First-principles data

amorphous SiO2 surface bearing 4.1 OH groups per nm², reaction O-H* + SiPh(OMe)3 → O-SiPh(OMe)2* + MeOH (first ligand exchange), periodic surface cell, 1.45 nm² | HSE06-D3(BJ)//r2SCAN+rVV10 (remark: not checked against measurements; one patch of a glass that a learned potential made) | adsorption energy prior to reaction, negative for binding -1.64 eV | E_rxn (separated products vs. separated reactants) -1.12 eV | reaction energy at the most stable site found, from separated reactants to separated products -1.21 eV | energy change from separated reactants to products still adsorbed on the surface -1.48 eV | product desorption energy 0.37 eV